Calculated properties

At the RPBE level, manganese substituting for cobalt at the coincidence interface between Si-terminated CoSi₂(111) and Si-terminated 3C-SiC(111) (interfacial solute density of one atom per 1.10 nm², 9:13 surface cells in coincidence at 13.9°, SiC side strained by 1.5% and 1.5%) (remark: not checked against measurements; an idealized interface, with no sites tried inside the SiC) shows a segregation energy from a substitutional site in bulk CoSi2 (negative if bound) (most stable site) of -0.42 eV.
At the RPBE level, Ru substituting for Si at the Σ5 (310)[001] symmetric tilt grain boundary in fluorite CoSi2 (one solute atom per 0.89 nm²) (remark: not checked against measurements; the solute relaxes over 1 Å off that site) shows a segregation energy from a substitutional site in bulk CoSi2 (negative if bound) (most stable site) of -1.20 eV.